First-principles data

formula  space group  system  functional  volume per atom [Å³/atom]
L11 CuNi  R-3m  -  GGA-PBEsol  10.8
Zr3Cu4Ge2  P-62m  -  HISS  15.9
OsNbSb  F-43m  -  r²SCAN  19.9
Mn<sub>2</sub>Ge  P6<sub>3</sub>/mmc  +1% (0001) biaxial strain  GGA-PBEsol  12.3